According to DFT (r2SCAN), the (201) surface of MgZr2Ga2 (space group P4/mbm) has a γ_surf of 1.70 J m-2.

At the DFT (r2SCAN) level, the (213) surface of BeCdGe2Sb4 (space group I-4, tetragonal) (remark: may be polar) shows a γ_surf of 0.62 J m-2.

At the DFT (r2SCAN) level, the (001) surface of ruarsite (RuAsS) shows a γ_surf of 1.25 J m-2.

At the r2SCAN+rVV10 level, the (001) surface of In4SnSe8 (space group P-4) shows a γ_surf of 0.58 J m-2.